Computed values

crystal & method & remark & thermochemical threshold at 0 K [eV] \\
\hline
dissociative ionization of gaseous CF$_{2}$I$_{2}$ into CF$_{2}$I + I⁺ + 2 e⁻ by electron impact & ωB97M-V//ωB97X-D3(BJ) & - & 12.29 \\
the gas-phase dissociative ionization e⁻ + Cr(OH) → Cr⁺ + OH + 2 e⁻ & CCSD(T)//ωB97X-D3(BJ) & not checked against measurements & 10.54 \\
gas-phase EI fragmentation FeBr$_{2}$(CO) + e⁻ → [FeBr(CO)]⁺ + Br + 2e⁻ & CCSD(T)//ωB97X-D3(BJ) & not checked against measurements & 11.10 \\
gas-phase ion-pair formation e⁻ + AlH(NMe3) → AlH⁻ + NMe3⁺ + e⁻ & CCSD(T)//ωB97X-D3(BJ) & not checked against measurements & 8.37 \\
dissociative electron ionisation of isolated GeH$_{2}$(NH$_{2}$) (products: GeH$_{2}$, NH$_{2}$⁺, 2 e⁻) & B2GP-PLYP-D3(BJ)//ωB97X-D3(BJ) & not checked against measurements & 13.65 \\
gas-phase dissociative ionization e⁻ + Rh(OMe)2 → Rh(OMe)⁺ (rearranged) + OCH3 + 2 e⁻ & ωB97M-V//ωB97X-D3(BJ) & not checked against measurements & 9.91 \\
gas-phase dissociative electron attachment e⁻ + InMe2(OSiMe3) → InMe2⁻ + OSiMe3 & B2GP-PLYP-D3(BJ)//ωB97X-D3(BJ) & not checked against measurements & 3.08 \\
the gas-phase dissociative electron attachment e⁻ + ZrCl(NH2)2 → Zr(NH2)2⁻ + Cl & CCSD(T)//ωB97X-D3(BJ) & not checked against measurements & 4.85 \\
gas-phase dissociative electron attachment e⁻ + As(iPr)Cl2 → AsCl2⁻ + iPr & r2SCAN-D4//ωB97X-D3(BJ) & not checked against measurements; a ground state's spin is unsure & 0.63 \\
gas-phase ion-pair formation e⁻ + ZnEt(NiPr2) → Zn(NiPr2)⁻ + C2H5⁺ + e⁻ & B2GP-PLYP-D3(BJ)//ωB97X-D3(BJ) & not checked against measurements & 9.81 \\
the gas-phase ion-pair formation e⁻ + SnMe2F2 → SnMeF2⁻ + CH3⁺ + e⁻ & ωB97M-V//ωB97X-D3(BJ) & not checked against measurements & 9.82 \\
dissociative electron capture by gaseous FeH(CO) to give Fe(CO) + H⁻ & PBE0-D3(BJ)//ωB97X-D3(BJ) & not checked against measurements; a ground state's spin is unsure & 2.47 \\
gas-phase dissociative ionization e⁻ + AlMe2(OiPr) → AlMe(OiPr)⁺ + CH3 + 2 e⁻ & ωB97M-V//ωB97X-D3(BJ) & not checked against measurements & 9.77 \\
electron-impact ion-pair formation from gas-phase Ru(O)H giving RuO⁺ and H⁻ & ωB97M-V//ωB97X-D3(BJ) & not checked against measurements; a ground state's spin is unsure & 10.36 \\
gas-phase dissociative electron attachment e⁻ + InF3(SMe2) → InF2(SMe2) + F⁻ & ωB97M-V//ωB97X-D3(BJ) & not checked against measurements & 1.37 \\
gas-phase ion-pair formation e⁻ + SnH2Ph → SnH2⁺ (as loosely held pieces) + Ph⁻ + e⁻ & CCSD(T)//ωB97X-D3(BJ) & not checked against measurements & 8.82 \\